Crystal, Case, Theory, Remark, Result
amorphous In-Zn oxide (In:Zn = 1:1), "O atom (bonded to 2 In and 2 Zn; 3.60 Å from the defect) at an O vacancy (charge 0; the missing O was bonded to 1 In and 2 Zn; nearest metals Zn at 1.7 Å, In at 1.8 Å, Zn at 2.3 Å, Zn at 3.4 Å and Zn at 3.5 Å)", HSE06 on r2SCAN geometries, such values missed their lab check; a learned potential made the glass; the structure isn't a minimum in HSE06, quadrupole coupling C_Q of ¹⁷O -1.74 MHz
amorphous In-Zn-O with In:Zn = 2:1, "O atom (bonded to 3 In and 1 Zn; 2.81 Å from the defect) at interstitial H (charge -1; as H on metal; nearest metals In at 1.9 Å, In at 2.0 Å, Zn at 2.9 Å, In at 3.1 Å and In at 3.1 Å)", r²SCAN, such values missed their lab check; a learned potential made the glass; usually not the lowest form at this charge, quadrupole coupling C_Q of ¹⁷O -2.02 MHz; field-gradient asymmetry η 0.61
amorphous Ga-Zn-O with Ga:Zn = 1:2, "O atom (bonded to 2 Ga and 1 Zn; 3.51 Å from the defect) at an O vacancy (charge 0; the missing O was bonded to 1 Ga and 3 Zn; nearest metals Zn at 1.5 Å, Ga at 1.7 Å, Zn at 2.2 Å, Zn at 2.2 Å and Zn at 3.3 Å)", HSE06 on r2SCAN geometries, such values missed their lab check; a learned potential made the glass, quadrupole coupling C_Q of ¹⁷O 5.71 MHz
a-InGaZnO (In:Ga:Zn = 2:1:2), "O atom (of a hydroxyl; neighbours In at 2.12 Å (which has 6 O), In at 2.17 Å (5 O); H at 0.970 Å; 0.97 Å from the defect) at interstitial H (charge -1; as a hydroxyl; nearest metals In at 2.6 Å, In at 2.6 Å, Zn at 2.8 Å, In at 2.9 Å and Zn at 3.1 Å)", HSE06 on r2SCAN geometries, "such values missed their lab check; a learned potential made the glass; it may ionize in a larger cell; metals trap two of the electrons, and in HSE06 such forms are almost never as stable as charge +1", quadrupole coupling C_Q of ¹⁷O -6.52 MHz; field-gradient asymmetry η 0.70
amorphous In-Ga-O with In:Ga = 1:5, "O atom (bonded to 2 In and 1 Ga; 3.31 Å from the defect) at interstitial H (charge -1; as a hydroxyl; nearest metals Ga at 2.2 Å, Ga at 2.4 Å, In at 2.7 Å, In at 3.0 Å and Ga at 3.2 Å)", LAK on r2SCAN geometries, "such values missed their lab check; a learned potential made the glass; metals trap two of the electrons, and in HSE06 such forms are almost never as stable as charge +1; includes a lasting rearrangement of the glass", quadrupole coupling C_Q of ¹⁷O 3.58 MHz
amorphous In-Zn-O with In:Zn = 1:3, "O atom (neighbours In at 2.16 Å (which has 5 O), In at 2.21 Å (5 O), In at 2.32 Å (5 O), Zn at 2.48 Å (5 O); 1.65 Å from the defect) at an O vacancy (charge +2; the missing O was bonded to 3 In and 1 Zn; nearest metals In at 2.0 Å, Zn at 2.3 Å, In at 2.4 Å, In at 2.7 Å and In at 3.5 Å)", r²SCAN, such values missed their lab check; a learned potential made the glass; includes a lasting rearrangement of the glass, quadrupole coupling C_Q of ¹⁷O -2.32 MHz; field-gradient asymmetry η 0.22
a-InGaZnO (In:Ga:Zn = 1:3:6), "O atom (bonded to 3 Ga at 1.89 to 1.90 Å), melt-quench model no. 7, without defects", LAK on r2SCAN geometries, such values missed their lab check; a learned potential made the glass, quadrupole coupling C_Q of ¹⁷O 5.73 MHz
a-InGaZnO (In:Ga:Zn = 4:1:1), "O atom (bonded to 2 In and 1 Ga; 3.52 Å from the defect) at an O vacancy holding two H (charge 0; as two H on metals; the missing O was bonded to 3 In; nearest metals In at 2.1 Å, In at 2.2 Å, In at 2.2 Å, In at 3.0 Å and In at 3.4 Å)", r²SCAN, such values missed their lab check; a learned potential made the glass, quadrupole coupling C_Q of ¹⁷O 4.10 MHz; field-gradient asymmetry η 0.56
a-InGaZnO (In:Ga:Zn = 1:1:2), "O atom (bonded to 1 In and 3 Zn at 1.93 to 2.14 Å), melt-quench model no. 7, without defects", r2SCAN with semicore states, such values missed their lab check; a learned potential made the glass, quadrupole coupling C_Q of ¹⁷O 3.21 MHz
amorphous In-Ga-Zn oxide (In:Ga:Zn = 3:1:1), "O atom (bonded to 3 In; 2.90 Å from the defect) (the lower in coupling of 2 such) at interstitial H (charge -1; as H on metal; nearest metals In at 1.8 Å, In at 2.2 Å, In at 2.8 Å, Ga at 3.6 Å and In at 3.6 Å)", HSE06 on r2SCAN geometries, such values missed their lab check; a learned potential made the glass; the structure isn't a minimum in HSE06; usually not the lowest form at this charge; includes a lasting rearrangement of the glass, quadrupole coupling C_Q of ¹⁷O 4.63 MHz
amorphous In-Zn-O with In:Zn = 1:5, "O atom (neighbours Zn at 1.91 Å (which has 4 O), Zn at 1.92 Å (4 O), Zn at 1.95 Å (4 O), Zn at 2.49 Å (5 O); 2.72 Å from the defect) at interstitial H (charge -1; as H on metal; nearest metals Zn at 1.6 Å, Zn at 1.9 Å, Zn at 2.1 Å, Zn at 3.0 Å and Zn at 3.1 Å)", r²SCAN, such values missed their lab check; a learned potential made the glass; usually not the lowest form at this charge, quadrupole coupling C_Q of ¹⁷O -3.83 MHz; field-gradient asymmetry η 0.68
amorphous In-Ga-O with In:Ga = 2:1, "O atom (bonded to 3 In and 1 Ga at 1.88 to 2.33 Å), melt-quench model no. 5, without defects", r2SCAN with semicore states, such values missed their lab check; a learned potential made the glass, quadrupole coupling C_Q of ¹⁷O 2.18 MHz